{"formula": "gas-phase DEA reaction e⁻ + SnI → Sn + I⁻", "xc": "PBE0-D3(BJ)//ωB97X-D3(BJ)", "remark": "not checked against measurements; an atom's spin-orbit lowering may be too small", "0 K thermochemical limit for the reaction [eV]": -0.13}
{"formula": "gas-phase dissociative ionization e⁻ + Ta(NEt)I3 → Ta(NEt)I2 + I⁺ + 2 e⁻", "xc": "ωB97M-V//ωB97X-D3(BJ)", "remark": "not checked against measurements; includes a large, rough spin-orbit shift", "0 K thermochemical limit for the reaction [eV]": 13.65}
{"formula": "the gas-phase dissociative electron attachment e⁻ + SiMeBr3 → SiMeBr2 + Br⁻", "xc": "B2GP-PLYP-D3(BJ)//ωB97X-D3(BJ)", "remark": "not checked against measurements", "0 K thermochemical limit for the reaction [eV]": 0.68}
{"formula": "dissociative electron ionisation of an isolated CH2FCHF2 molecule giving neutral CH2FCHF, F⁺ and 2 outgoing electrons", "case": "parent molecule: 1,1,2-trifluoroethane", "xc": "CCSD(T)//ωB97X-D3(BJ)", "0 K thermochemical limit for the reaction [eV]": 22.39}
{"formula": "electron-impact ion-pair formation from gas-phase GeCl(NH2)3 yielding GeCl(NH2)2⁺ and NH2⁻", "xc": "B2GP-PLYP-D3(BJ)//ωB97X-D3(BJ)", "remark": "not checked against measurements", "0 K thermochemical limit for the reaction [eV]": 9.83}
{"formula": "SiH3O⁺ (isomerized) + In + 2e⁻ channel in electron-impact ionization of gas-phase In(OSiH3)", "xc": "CCSD(T)//ωB97X-D3(BJ)", "remark": "not checked against measurements", "0 K thermochemical limit for the reaction [eV]": 10.66}
{"formula": "the gas-phase dissociative ionization e⁻ + CF3CF=CHF → CF3CCHF + F⁺ + 2 e⁻", "case": "parent molecule: (Z)-1,2,3,3,3-pentafluoropropene", "xc": "PBE0-D3(BJ)//ωB97X-D3(BJ)", "0 K thermochemical limit for the reaction [eV]": 22.55}
{"formula": "gas-phase dissociative ionization e⁻ + SiEt(OMe)2 → Si(OMe)2⁺ + C2H5 + 2 e⁻", "xc": "r2SCAN-D4//ωB97X-D3(BJ)", "remark": "not checked against measurements", "0 K thermochemical limit for the reaction [eV]": 9.86}
{"formula": "gas-phase ion-pair formation e⁻ + GeMe → Ge⁺ + CH3⁻ + e⁻", "xc": "r2SCAN-D4//ωB97X-D3(BJ)", "remark": "not checked against measurements", "0 K thermochemical limit for the reaction [eV]": 10.58}
{"formula": "the gas-phase dissociative ionization e⁻ + Ag(CO) → Ag⁺ + CO + 2 e⁻", "xc": "B2GP-PLYP-D3(BJ)//ωB97X-D3(BJ)", "remark": "not checked against measurements", "0 K thermochemical limit for the reaction [eV]": 7.62}
{"formula": "dissociative electron attachment to gas-phase SnCl3(NiPr2) yielding Cl⁻ and SnCl2(NiPr2)", "xc": "B2GP-PLYP-D3(BJ)//ωB97X-D3(BJ)", "remark": "not checked against measurements", "0 K thermochemical limit for the reaction [eV]": -0.25}
{"formula": "the gas-phase dissociative electron attachment e⁻ + In(NEtMe)3 → In(NEtMe)2⁻ + NEtMe", "xc": "B2GP-PLYP-D3(BJ)//ωB97X-D3(BJ)", "remark": "not checked against measurements", "0 K thermochemical limit for the reaction [eV]": 0.39}
{"formula": "electron-impact ion-pair formation from gas-phase FeO(OH) yielding FeO⁺ and OH⁻", "xc": "CCSD(T)//ωB97X-D3(BJ)", "remark": "not checked against measurements; some of this molecule's thresholds have a large triples correction; a ground state's spin is unsure", "0 K thermochemical limit for the reaction [eV]": 10.80}
{"formula": "gas-phase DEA reaction RuO2F + e⁻ → RuOF⁻ + O", "xc": "r2SCAN-D4//ωB97X-D3(BJ)", "remark": "not checked against measurements; a ground state's spin is unsure", "0 K thermochemical limit for the reaction [eV]": 3.21}
{"formula": "gas-phase dissociative electron attachment e⁻ + AlMe2I → AlMeI⁻ + CH3", "xc": "ωB97M-V//ωB97X-D3(BJ)", "remark": "not checked against measurements", "0 K thermochemical limit for the reaction [eV]": 1.71}
{"formula": "the gas-phase ion-pair formation e⁻ + TeH(OMe) → TeH⁻ + OCH3⁺ (rearranged) + e⁻", "xc": "PBE0-D3(BJ)//ωB97X-D3(BJ)", "remark": "not checked against measurements", "0 K thermochemical limit for the reaction [eV]": 7.24}
{"formula": "dissociative electron ionisation of an isolated CHF2CH2 molecule giving neutral C2H3F, F⁺ and 2 outgoing electrons", "case": "parent molecule: 2,2-difluoroethyl radical", "xc": "PBE0-D3(BJ)//ωB97X-D3(BJ)", "remark": "not checked against measurements", "0 K thermochemical limit for the reaction [eV]": 19.80}
{"formula": "the gas-phase dissociative ionization e⁻ + IrCl2 → IrCl + Cl⁺ + 2 e⁻", "xc": "ωB97M-V//ωB97X-D3(BJ)", "remark": "not checked against measurements", "0 K thermochemical limit for the reaction [eV]": 16.90}
{"formula": "gas-phase dissociative ionization e⁻ + ZnMe(iBu) → ZnMe⁺ + iBu + 2 e⁻", "xc": "r2SCAN-D4//ωB97X-D3(BJ)", "remark": "not checked against measurements", "0 K thermochemical limit for the reaction [eV]": 10.21}
{"formula": "gas-phase ion-pair formation e⁻ + Ni(acac) → Ni⁺ + acac⁻ + e⁻", "case": "acac: acetylacetonato", "xc": "PBE0-D3(BJ)//ωB97X-D3(BJ)", "remark": "not checked against measurements", "0 K thermochemical limit for the reaction [eV]": 9.05}
{"formula": "gas-phase DEA reaction Si3H8 + e⁻ → SiH(SiH3)2⁻ + H", "xc": "PBE0-D3(BJ)//ωB97X-D3(BJ)", "remark": "not checked against measurements", "0 K thermochemical limit for the reaction [eV]": 1.39}
{"formula": "the gas-phase dissociative ionization e⁻ + WF3(NH2) → WF3⁺ + NH2 + 2 e⁻", "xc": "r2SCAN-D4//ωB97X-D3(BJ)", "remark": "not checked against measurements; a ground state's spin is unsure", "0 K thermochemical limit for the reaction [eV]": 11.98}
{"formula": "the gas-phase dissociative electron attachment e⁻ + n-C3F7I → n-C3F7 + I⁻", "case": "parent molecule: heptafluoro-1-iodopropane", "xc": "r2SCAN-D4//ωB97X-D3(BJ)", "remark": "not checked against measurements", "0 K thermochemical limit for the reaction [eV]": -0.93}
{"formula": "gas-phase ion-pair formation e⁻ + BMeEt → BEt⁺ (rearranged) + CH3⁻ + e⁻", "xc": "PBE0-D3(BJ)//ωB97X-D3(BJ)", "remark": "not checked against measurements", "0 K thermochemical limit for the reaction [eV]": 11.73}
{"formula": "gas-phase ion-pair dissociation e⁻ + FeI(CO)2 → Fe(CO)2⁺ + I⁻ + e⁻", "xc": "B2GP-PLYP-D3(BJ)//ωB97X-D3(BJ)", "remark": "not checked against measurements", "0 K thermochemical limit for the reaction [eV]": 6.35}
{"formula": "the gas-phase dissociative electron attachment e⁻ + HfH2F → HfH2⁻ + F", "xc": "ωB97M-V//ωB97X-D3(BJ)", "remark": "not checked against measurements; a structure keeps a stray imaginary mode", "0 K thermochemical limit for the reaction [eV]": 6.49}
{"formula": "gas-phase ion-pair dissociation e⁻ + InH3(NH3) → InH2(NH3)⁺ + H⁻ + e⁻", "xc": "ωB97M-V//ωB97X-D3(BJ)", "remark": "not checked against measurements", "0 K thermochemical limit for the reaction [eV]": 8.02}
{"formula": "NH2⁻ formation from MoCl3(NH2) by gas-phase DEA with loss of neutral MoCl3", "xc": "CCSD(T)//ωB97X-D3(BJ)", "remark": "not checked against measurements", "0 K thermochemical limit for the reaction [eV]": 2.35}
{"formula": "the gas-phase dissociative ionization e⁻ + CF3CH2CHF2 → CHF2CH2⁺ (rearranged) + CF3 + 2 e⁻", "case": "parent molecule: 1,1,1,3,3-pentafluoropropane", "xc": "r2SCAN-D4//ωB97X-D3(BJ)", "0 K thermochemical limit for the reaction [eV]": 11.46}
{"formula": "gas-phase ion-pair formation e⁻ + HfCp(NH2)3 → HfCp(NH2)2⁺ + NH2⁻ + e⁻", "xc": "ωB97M-V//ωB97X-D3(BJ)", "remark": "not checked against measurements", "0 K thermochemical limit for the reaction [eV]": 9.22}
{"formula": "gas-phase dissociative ionization e⁻ + ZnEt(OiPr) → Zn(OiPr)⁺ + C2H5 + 2 e⁻", "xc": "PBE0-D3(BJ)//ωB97X-D3(BJ)", "remark": "not checked against measurements", "0 K thermochemical limit for the reaction [eV]": 10.86}
{"formula": "dissociative electron ionisation of an isolated AlH2Br molecule giving neutral AlH2, Br⁺ and 2 outgoing electrons", "xc": "CCSD(T)//ωB97X-D3(BJ)", "remark": "not checked against measurements", "0 K thermochemical limit for the reaction [eV]": 16.10}